suspended 13-cation-layer-thick TiO₂ membrane cut parallel to the (110) plane of anatase (I41/amd), bare
functional: one-shot HSE06 on r²SCAN+rVV10 orbitals and geometries
remark: not checked against measurements; these methods wrongly put other TiO2 phases below rutile
energy with the rutile-structured bulk (P42/mnm) taken as zero: 209.7 meV per cation
energy of the bulk counterpart above bulk rutile (P42/mnm): -90.5 meV per cation